{"formula": "Ba2C12HF", "sg": "P-6m2, No. 187", "xc": "r2SCAN", "rigidity modulus [GPa]": 87, "Young's modulus E [GPa]": 215}
{"formula": "Ti3Nb4WC8", "sg": "R-3m, No. 166", "xc": "r2SCAN", "rigidity modulus [GPa]": 217, "Young's modulus E [GPa]": 525}
{"formula": "GdMnNi3Cu", "sg": "R3m, No. 160", "xc": "r2SCAN", "rigidity modulus [GPa]": 55, "Young's modulus E [GPa]": 145}
{"formula": "gamma-lanthanum metaborate", "xc": "r2SCAN", "rigidity modulus [GPa]": 111, "Young's modulus E [GPa]": 270}
{"formula": "KAlSnSb2", "sg": "P3m1", "xc": "r²SCAN+rVV10", "rigidity modulus [GPa]": 20, "Young's modulus E [GPa]": 50}
{"formula": "NiRhIn2", "sg": "Fm-3m, No. 225", "xc": "PBEsol", "rigidity modulus [GPa]": 30, "Young's modulus E [GPa]": 84}
{"formula": "TlRh5S8", "sg": "C2/m, No. 12", "xc": "r2SCAN", "rigidity modulus [GPa]": 34, "Young's modulus E [GPa]": 90}
{"formula": "PtIrTe2", "sg": "R3m, No. 160", "xc": "r²SCAN+D4", "rigidity modulus [GPa]": 23, "Young's modulus E [GPa]": 62}
{"formula": "NaBeP", "sg": "P63/mmc, No. 194", "xc": "r²SCAN+rVV10", "rigidity modulus [GPa]": 45, "Young's modulus E [GPa]": 106}
{"formula": "ZnGa2SnN4", "sg": "P-42m, No. 111", "xc": "r2SCAN", "rigidity modulus [GPa]": 90, "Young's modulus E [GPa]": 230}
{"formula": "KAuAl2Te3Se", "sg": "I41/acd, No. 142", "xc": "r2SCAN", "rigidity modulus [GPa]": 10, "Young's modulus E [GPa]": 27}
{"formula": "Ti3MnB8", "sg": "P6/mmm, No. 191", "xc": "r2SCAN", "rigidity modulus [GPa]": 239.7, "Young's modulus E [GPa]": 544}
{"formula": "Mn10FeGe9N20", "sg": "I-4, No. 82", "xc": "r2SCAN", "rigidity modulus [GPa]": 72, "Young's modulus E [GPa]": 189}
{"formula": "ZnSi6P2", "sg": "I41/amd, No. 141", "xc": "r2SCAN", "rigidity modulus [GPa]": 63, "Young's modulus E [GPa]": 155}
{"formula": "KPt2Zn2", "sg": "I4/mmm", "xc": "r2SCAN", "rigidity modulus [GPa]": 27, "Young's modulus E [GPa]": 73}
{"formula": "copper(II) orthovanadate", "sg": "P21/c, No. 14", "xc": "r²SCAN+U", "rigidity modulus [GPa]": 46, "Young's modulus E [GPa]": 117}